Simulation summary

formula  space group  case  theory  remark  vacuum work function [eV]  measured
rutile vanadium dioxide  -  (100) face, 11.3 Å film  r2SCAN meta-GGA  -  5.98  VO2 (P21/c): work function 4.81 eV
Y2CuAl3  Cm, no. 8  (010) face, 4.4 Å film  HSE06 hybrid DFT  -  4.02  -
rock-salt ScSe  Fm-3m  (110) surface, 21.0 Å film  HSE06 hybrid DFT  -  3.02  -
Zr2CuSi4  Cmcm, no. 63  (001) face, 9.2 Å film  EV93  -  3.96  -
NiAu  -  (001) film, about 14 Å thick, with Ag for the outermost Au  DFT (PBEsol)  -  4.36  -
KOsOBr4  -  sheet  r2SCAN meta-GGA  -  6.56  -
MgZr2N3  Pnma, no. 62  (001) face, 14.3 Å film  r2SCAN meta-GGA  -  2.45  -
Fe5Pt4Pd  P4/mmm  (101) surface, 10.6 Å film  DFT (PBEsol)  -  4.77  -
Ga3NPSb  Imm2, no. 44  (100) face, 5.5 Å film  DFT (PBEsol)  doubtful  4.65  -
V5Ru6Si  Cmmm, no. 65  (010) face, 12.7 Å film  N12  -  4.40  -
CaLa2P  -  (11-20) film, about 8 Å thick (on the ordered crystal's own axes), with Ba for the outermost Ca  r2SCAN meta-GGA  -  2.58  -
WMoIrAg  Pmma, no. 51  (100) face, 8.9 Å film  DFT (PBEsol)  -  5.06  -
Pd3NiSe8  C2/m  sheet, 2 layers  DFT-LDA  -  5.27  -
ZrPd5In4  P4/mmm  (101) surface, 13.0 Å film  HSE12s  -  4.35  -
PdNi5  P-62m, no. 189  (10-10) face, 7.5 Å film  HSE06 hybrid DFT  doubtful  4.16  -
NaRhSe2  R-3m, no. 166  (11-20) face, 5.7 Å film  DFT (PBEsol)  -  4.12  -
PdAu2  R-3m, no. 166  (11-20) face, 8.5 Å film  r2SCAN meta-GGA  -  4.97  -
Mn4RhCo3  I4/mmm, no. 139  (100) face, 4.0 Å film  DFT (PBEsol)  -  4.75  -
TaCu5  P4/mmm, no. 123  (101) face, 5.2 Å film  HSE06 hybrid DFT  -  4.47  -
Y2Hf2N3  C2/m, no. 12  (010) face, 8.4 Å film  r2SCAN meta-GGA  -  2.99  -
HfRhNiZn  I-4m2  (100) surface, 10.1 Å film  optB86b-vdW  -  4.45  -
Ag3Zn3Ga2  C2/m  (010) surface, 6.8 Å film  DFT-LDA  -  4.05  -
orthorhombic copper germanium selenide  -  (010) face, 5.8 Å film  DFT (PBEsol)  -  4.89  -
TiVRuSn  F-43m  (110) surface, 8.9 Å film  HSE12s  -  4.28  -
Sr2Ag2Ge  C2/c, no. 15  (010) face, 6.0 Å film  HSEsol  -  2.84  -
UMoC2  Pnma  (001) surface, 5.5 Å film  DFT (PBEsol)  -  4.82  -
ZrMoSi  Pnma  (001) surface, 12.3 Å film  optB88-vdW  -  4.37  -
Zr2TaSnSe8  Pm  sheet, 1 layer  rev-vdW-DF2  -  5.49  -
BaZrPd2Sb2  P-3m1, no. 164  (11-20) face, 9.1 Å film  DFT-LDA  -  3.81  -
PdNi4  -  (110) film, about 8 Å thick ({210} on the underlying cubic axes), with Pt for the outermost Ni  HSEsol  -  4.87  -
Sn2Si3C2Ge3  I-4m2, no. 119  (100) face, 3.7 Å film  DFT (PBEsol)  doubtful: the cells may differ in a second way, such as a distortion that only some of them made, so their differences needn't come from the stated change  4.47  -
RhAl2  P-62m  (10-10) surface, 6.1 Å film  HSE06 hybrid DFT  -  4.66  -